Within HSE06+D3(BJ)//r2SCAN+rVV10, a 4-atom Ru cluster on β-Si3N4(10-10) with 4.5 NH2 and 4.5 NH per nm² (unreacted with the surface) (remark: the same calculation in r2SCAN+rVV10 missed its lab check; may include a change of the surface itself) is found to have an energy of the heaped or upright form less the flat-lying form of -0.33 eV.

The reaction Ru(tmm)(CO)3 → Ru(tmm)(CO)2* + CO* (Ru(tmm)(CO)3 = tricarbonyl(trimethylenemethane)ruthenium) at a full inhibitor layer of butanal (bound by butanal → C4H7O* + ½ H2; 4.0 per nm²), less one molecule per cell, on clean tungsten (110) surface (1.48 nm² cell) was studied in r2SCAN+rVV10 (remark: not checked against measurements; the inhibitors move aside, over an unknown barrier; the top may be a constrained point on the way into the layer), where its ΔE‡ relative to the separated reactants equals 0.03 eV and its change in transition-state energy on inhibition, inhibited minus uninhibited, most favourable site on each surface equals 5.76 eV.

Within transition-state theory with Eckart tunneling on CCSD(T)//ωB97X-D3(BJ), the vapor-phase ligand metathesis of MoF<sub>6</sub> with SiH<sub>2</sub>Cl<sub>2</sub> giving MoClF<sub>5</sub> and SiH<sub>2</sub>ClF (remark: not checked against measurements; its basis overbinds saddles with such heavy atoms, so the barrier is probably too low) is found to have a log10(k<sub>∞</sub>/cm³ molecule⁻¹ s⁻¹) at 100 °C of -30.1, a log10(k<sub>∞</sub>/cm³ molecule⁻¹ s⁻¹) at 200 °C of -26.8, a log10(k<sub>∞</sub>/cm³ molecule⁻¹ s⁻¹) at 300 °C of -24.7 and a log10(k<sub>∞</sub>/cm³ molecule⁻¹ s⁻¹) at 400 °C of -23.2.

wurtzite Al0.67Sc0.33N with Ti on 2.08% of the cation sites and C on 2.08% of the anion sites (stress-free, one quasi-random Al31Sc16TiCN47 cell, single domain) was studied in LDA (remark: the same calculation in r2SCAN+rVV10 missed its lab check), where its piezoelectric charge coefficient (d33) equals 37.3 pm/V, its piezoelectric charge coefficient (d31) equals -13.0 pm/V, its piezoelectric charge coefficient (d15) equals -2.3 pm/V and its effective thin-film piezoelectric constant d33,f, clamped in plane, along c equals 16.66 pm/V.

Within harmonic transition-state theory on optB88-vdW//rev-vdW-DF2, the surface reaction AlH<sub>2</sub>(Me-amd)(ads) → AlH<sub>2</sub>(ads) + Me-amd(ads) on Ni(111) (Me-amd: N,N'-dimethylacetamidinate) (remark: the same calculation in rev-vdW-DF2 missed its lab check on barriers; a reactant or product has no intact minimum; further bonds break past the saddle) is found to have a 200 °C forward rate constant, log10(k/s⁻¹) of 4.2, a 300 °C forward rate constant, log10(k/s⁻¹) of 5.8, a 400 °C forward rate constant, log10(k/s⁻¹) of 6.9 and a log10 γ at 300 °C, γ = reaction probability per gas-surface collision of 0.0.

BaTaSe3 in P63/mmc (r2SCAN structure) was studied in r2SCAN + SOC + Boltzmann transport with a constant relaxation time (remark: the same calculation in r2SCAN missed its lab check on Hall coefficients for a constant mean free path; without dispersion, so weakly bound layers or chains may lie too far apart; so anisotropic that a polycrystal's value can lie far from the mean), where its ordinary Hall effect (OHE) coefficient in a weak a-axis magnetic field at 295 K (negative for electrons) equals -4.45 ×10⁻¹⁰ m³/C, its low-field ordinary Hall coefficient R<sub>H</sub> at 295 K for B ∥ c equals -38.8 ×10⁻¹⁰ m³/C and its low-field ordinary Hall constant at 295 K, averaged over field directions (positive if hole-like) equals -15.9 ×10⁻¹⁰ m³/C.

Within HISS, Al_Ga with added F near the a-Al<sub>2</sub>O<sub>3</sub>/a-InGaZnO<sub>4</sub> interface (2.2 Å into the amorphous InGaZnO4 from interface 1) (remark: one site in one model; an unsure charge correction; the same calculation in HSE06 missed its lab check) is found to have an E(+1/-1) − E<sub>V</sub>, with E<sub>V</sub> of amorphous InGaZnO<sub>4</sub> of 1.65 eV.

Within scalar-relativistic ωB97M-V, a neutral Ag atom interacting with a neutral Pt atom in vacuum (lowest electronic state found, head-on collision, by centre-of-mass energy) (remark: not checked against measurements; lacks spin-orbit coupling, which matters here) is found to have an internuclear separation at closest approach for E = 1 eV of 2.006 Å, an internuclear separation at closest approach for E = 3 eV of 1.908 Å, an internuclear separation at closest approach for E = 10 eV of 1.725 Å, an internuclear separation at closest approach for E = 30 eV of 1.504 Å and an internuclear separation at closest approach for E = 100 eV of 1.233 Å.

Within transition-state theory on CCSD(T)//PBE0-D3(BJ), the gas-phase reaction PH2(NHtBu) → PH2(NH2) + Me2C=CH2 (remark: not checked against measurements) is found to have a base-10 logarithm of the high-pressure limiting rate constant (in s⁻¹) at 200 °C of -19.1, a base-10 logarithm of the high-pressure limiting rate constant (in s⁻¹) at 300 °C of -13.3 and a base-10 logarithm of the high-pressure limiting rate constant (in s⁻¹) at 400 °C of -9.2.

Within r2SCAN+rVV10, Ruddlesden-Popper Sr<sub>3</sub>Ti<sub>2</sub>O<sub>7</sub> with 2 La and 2 Na substituting for Sr per 2 formula units (lowest arrangement found, stress-free, space group Cc) (remark: not checked against measurements) is found to have a computed bandgap energy of 2.72 eV.

the gas-phase reaction CH3CH2CCH → CH3CHCCH + H was studied in a collision-limit estimate on ωB97M-V//PBE0-D3(BJ) with Lindemann falloff (remark: not checked against measurements), where its lg(k<sub>upper</sub> / s⁻¹) at 300 °C, 100 Pa of N<sub>2</sub> equals -16.2.

Within PBE0-D3(BJ)/SMD//B3LYP-D4, the cleavage of the Si–O bond of Si(OH)<sub>3</sub>-OH by H<sub>3</sub>PO<sub>4</sub> in the presence of H<sub>3</sub>O⁺ in water (3 further explicit waters, etchant at 1 mol/L, its parts already together, associative path) (remark: this method missed its lab check) is found to have a Gibbs free energy of the reactant complex relative to the separated reactants at 25 °C of 7.0 kJ/mol, a ΔG(separated reactants → intermediate adduct) at 25 °C of 40.8 kJ/mol, a ΔG of TS2 vs. separated reactants (Si–O cleavage, 25 °C) of 47.3 kJ/mol and a ΔG of the product complex vs. separated reactants (25 °C) of 7.3 kJ/mol.